Simulation summary

- Ca8Pt2Sn (#12): r²SCAN mean Bader charge on calcium atoms 1.19 e, mean Bader charge on platinum atoms -3.38 e, mean Bader charge on tin atoms -2.78 e
- BiOsSe (#14): r²SCAN r2SCAN Eg w/o SOC 0.71 eV
- Ba3Fe2O9Sc (#164): r2SCAN+U ħω_p 2.05 eV, root-mean-square Fermi velocity 2.92 ×10⁵ m/s, electrical resistivity times electron MFP 39.3 ×10⁻¹⁶ Ω m², lowest plasma frequency ωp 2.04 eV, max. plasma freq. 2.06 eV, ρ0λ along the best axis 39.3 ×10⁻¹⁶ Ω m²
- BaCo4P4Y (#123): r²SCAN ΔHf -0.9 eV atom⁻¹
- fcc Kr (Fm-3m): r2SCAN+rVV10 electron density-of-states effective mass 0.45 m0, Nc at room temperature 7.6e+18 cm⁻³, hole mass 3.7 m0, hole DOS mass mdh 11 m0, effective valence band density of states (300 K) 9.5e+20 cm⁻³, E(VB) − E(VB−1) 0.00 eV
- C5H6AgN3O2 (#43): r2SCAN+rVV10 effective mass of electrons along the crystallographic a axis 2.3 m0, effective electron mass in the c direction 4.4 m0
- CaGe2LaPd (#12): r²SCAN electronic density of states at the Fermi level N(EF) 0.47 per eV per atom
- AgAl4Ca (#63): r²SCAN reflectivity for light of wavelength 450 nm 68 %, reflectivity for light of wavelength 550 nm 68 %, reflectivity for light of wavelength 633 nm 67 %, reflectivity for light of wavelength 650 nm 66 %
- Ge4Pt3RuSr2 (#115): r²SCAN 4d orbital population per Ru atom (occupied states) 7.6, occupied Ru 4d band centre relative to EF -2.19 eV, 5d orbital population per Pt atom (occupied states) 9.0, occupied Pt 5d band centre relative to EF -3.90 eV, 4s orbital population per Ge atom (occupied states) 1.5, occupied Ge 4s band centre relative to EF -9.03 eV
- As2GdNdO2Zn2 (#99): r²SCAN effective hole mass parallel to the ab plane 0.30 m0, m*h,∥c 2.0 m0
- AmCl4Cs2 (#139): r2SCAN+rVV10 shifted to the HSE06 gap calculated E_onset − Eg 0.00 eV, E_onset (direct absorption, α = 10/μm) 2.98 eV, linear absorption coefficient (direct transitions, 589 nm) 3.6 per μm, ideal PCE at 0.5 μm absorber thickness (direct transitions only) 21.0 %
- GeIr2Sn (#59), Ir-193 Mossbauer data: r²SCAN isomeric shift of iridium referred to Ir metal -0.45 mm/s
- MnS3SbTl (#11): r2SCAN+rVV10 energy above the ground-state hull 52 meV per atom, cohesive energy 3.57 eV atom⁻¹, density 4.99 g/cm^3, formation energy per atom including spin-orbit coupling -0.565 eV atom⁻¹
- NpO6RbTa (#74): r2SCAN shifted to the HSE06 gap n(0) 2.03, ε_inf 4.13, refractive index at 589 nm 2.10, birefringence Δn at long wavelengths 0.021, 589 nm birefringence 0.024, Abbe value 19
- Al3Pt2Zn (#26): r²SCAN elastic shear modulus 61.1 GPa, Young modulus 160 GPa, Poisson's ratio 0.31, density 9.92 g/cm^3, bulk modulus (K) 127 GPa, AU 1.8
- AlCuGa2Ir2Ti3 (#38): r²SCAN atomic volume 15 Å^3/atom